BaPt2Ga2 in I4/mmm, potassium incorporated on the barium sublattice, substitution level 1/5 / SG4 / density of states within about 0.4 eV of the Fermi energy: 0.517 states/eV per atom